First-principles data

We ran optPBE-vdW on Hf substituting for Zr (site 1 of 2) in Zr3Ti2N5 [C2/m] (1 in 15) and found that its DOS within ~0.4 eV of EF is 0.391 states/eV per atom.
When a Zr-for-Y substitution (next to 3 S, 1 Se and 2 Si) in Y4SiSeS2 [P2/m] (1 in 16) is calculated with r2SCAN, the ΔE_sub is 1.21 eV.
When Sr3Hf3HO8 [I4/mcm] (middle pair) is calculated with r2SCAN (remark: doubtful), the total spin moment ms of the cell is 0.188 μB and the largest local spin magnetic moment μ_spin is 0.011 μB.
We ran HISS on a neutral Sn interstitial in CuIn2Sn2 [C2/c] (30-atom cell) and found that its DOS within ~0.4 eV of EF is 0.350 states/eV per atom.
When Mg3ZnSn2O8 [Imm2] is calculated with r2SCAN, the theoretical maximum gap around the Fermi energy is 3.093 eV and the theoretical ε(lowest unoccupied) − ε(highest occupied) is 3.093 eV.
We ran r2SCAN-L on Mg2Au3AgHg3 [Cm] (remark: doubtful: it includes the strain energy of another functional's geometry) and found that its formation energy is -0.11 eV atom⁻¹.
We ran MACE-MPA-0 (machine-learned potential) on Fe3PtNi2 [Cmmm] and found that its GH is 75.21 GPa, its Young's modulus (Voigt–Reuss–Hill average) is 198.0 GPa, its VRH Poisson's ratio is 0.316, its vL (polycrystal) is 5.100 km s⁻¹, its vt (polycrystal) is 2.643 km s⁻¹ and its ΘD (elastic) is 381.2 K.
When Bi substituting for Te in Pt2Se3Te [P2/m] (1 in 4) is calculated with rVV10, the ΔE_sub is 0.19 eV.
We ran r2SCAN on NbMnNiGa [F-43m] and found that its DOS within ~0.4 eV of EF is 0.765 states/eV per atom.
We ran HSE06 on a neutral Mg-on-Ru antisite in MgNbRuAl [F-43m] (32-atom cell, from the pure elements) (remark: doubtful: it includes the strain energy of another functional's geometry) and found that its formation energy is 5.35 eV.
We ran r2SCAN on the (100) facet of KMnCl3 [P4/mbm] (3.4 Å film) (remark: not the ground state) and found that its E_vac − E_VBM is 5.25 eV.
We ran PET-OMat-S+D3(BJ) (machine-learned potential) on a Te-for-S substitution (site 2 of 4) in Hg3Zn4S7 [I-4m2] (1 in 14) and found that its ΔE_sub is 0.86 eV.
When IrAg2Zn8 [Immm] is calculated with r2SCAN, the DOS within ~0.4 eV of EF is 0.251 states/eV per atom.
We ran HSE06 on the (001) facet of Cu6Zn5Ge [P2/m] (6.4 Å film) and found that its theoretical VBM–CBM gap is 0.00 eV.
When SrSiS3 [Pm-3m] is calculated with MS2, the mean atomic volume is 20.1 Å³ per atom.
When the (100) facet of Fe2Pd6Cu [Fmmm] (3.9 Å film) is calculated with HSE06, the DOS within ~0.2 eV of EF is 0.357 states/eV per atom, the spin polarisation of the electronic states near the Fermi level is -14.50 % and the largest local spin magnetic moment μ_spin is 3.720 μB.
When a neutral P interstitial in InGa6P7 [Imm2] (28-atom cell) is calculated with HSE06, the theoretical maximum gap around the Fermi energy is 0.299 eV and the theoretical ε(lowest unoccupied) − ε(highest occupied) is 0.000 eV.
We ran r2SCAN on the (100) facet of Sn2GeSi [Ama2] (8.5 Å film, hydrogen-capped) and found that its centre-to-centre vertical distance between the film's highest and lowest atoms other than hydrogen is 6.918 Å and its closest contact distance among atoms other than hydrogen is 2.377 Å.
When S substituting for Te (next to 4 Cd) in Cd3Hg2Te5 [Cm] (1 in 15) is calculated with PET-MAD-S 1.6+D3(BJ) (machine-learned potential), the ΔE_sub is -0.42 eV.
When In4GaP4Sb [Imm2] is calculated with r2SCAN, the mean atomic volume is 26.3 Å³ per atom.
When a neutral W-on-Ti antisite (site 1 of 2) in WTi3O8 [P2/m] (24-atom cell, from the pure elements) is calculated with r2SCAN (remark: doubtful: the cells may differ in a second way, such as a distortion that only some of them made, so their differences needn't come from the stated change), the formation energy is 3.54 eV.
When the (100) facet of Cs2RbI3 [Immm] (5.3 Å film) is calculated with HSE12s, the theoretical VBM–CBM gap is 4.60 eV.
When Sc4Bi4TeSe3 [I4mm] is calculated with r2SCAN, the mean atomic volume is 25.7 Å³ per atom.
We ran HSE06 on V2CoGa [P4/mmm] and found that its DOS within ~0.4 eV of EF is 0.714 states/eV per atom.